Calculated properties

LiSi$_{11}$B$_6$ (space group #64) by time-dependent r²SCAN -> main peak of electron energy loss by TDDFT 17.8 eV
CsSiBS$_4$ (space group #82) by time-dependent r²SCAN -> main peak of electron energy loss by TDDFT 20.6 eV
VS$_2$ (space group #122) by time-dependent LDA -> main peak of electron energy loss by TDDFT 20.3 eV
LiAlSiS$_4$ (space group #7) by time-dependent r²SCAN -> main peak of electron energy loss by TDDFT 18.8 eV
Re$_6$RuPt (space group #187) by time-dependent r²SCAN -> main peak of electron energy loss by TDDFT 29.3 eV
2H-AlP by time-dependent r²SCAN -> main peak of electron energy loss by TDDFT 16.8 eV
Al2SiB2 (space group Pnma) by time-dependent r²SCAN -> main peak of electron energy loss by TDDFT 18.7 eV
WRe$_2$C (space group #156) by time-dependent r²SCAN -> main peak of electron energy loss by TDDFT 28.0 eV
WReB$_8$ (space group #187) by time-dependent r²SCAN -> main peak of electron energy loss by TDDFT 26.6 eV
Re$_5$RuB$_2$ (space group #38) by time-dependent r²SCAN -> main peak of electron energy loss by TDDFT 29.4 eV
Tc4Os4CN (space group R-3m) by time-dependent r²SCAN -> main peak of electron energy loss by TDDFT 30.6 eV
Al$_5$(SH)S$_7$ (space group #1) by time-dependent r²SCAN -> main peak of electron energy loss by TDDFT 18.5 eV
RuOsB$_4$ (space group #187) by time-dependent r²SCAN -> main peak of electron energy loss by TDDFT 27.6 eV
W$_2$MoB$_6$ (space group #63) by time-dependent r²SCAN -> main peak of electron energy loss by TDDFT 25.6 eV
Cr$_2$RuB$_{12}$ (space group #58) by time-dependent r²SCAN -> main peak of electron energy loss by TDDFT 26.4 eV
V$_{12}$Al$_3$C$_8$ (space group #193) by time-dependent r²SCAN -> main peak of electron energy loss by TDDFT 24.4 eV
MoOsB4 (space group Pmma) by time-dependent r²SCAN -> main peak of electron energy loss by TDDFT 26.7 eV
WRuOs6 (space group P-6m2) by time-dependent r²SCAN -> main peak of electron energy loss by TDDFT 30.5 eV
MoTc2C2 (space group P63/mmc) by time-dependent r²SCAN -> main peak of electron energy loss by TDDFT 28.4 eV
Re$_8$RuOs (space group #5) by time-dependent r²SCAN -> main peak of electron energy loss by TDDFT 29.0 eV
Rh$_2$B (space group #136) by time-dependent r²SCAN -> main peak of electron energy loss by TDDFT 28.4 eV
BeSiS$_3$ (space group #136) by time-dependent r²SCAN -> main peak of electron energy loss by TDDFT 20.4 eV
Ag2BeGeS4 (space group I-4) by time-dependent r²SCAN -> main peak of electron energy loss by TDDFT 19.3 eV
Tc$_3$N$_2$ (space group #166) by time-dependent r²SCAN -> main peak of electron energy loss by TDDFT 30.5 eV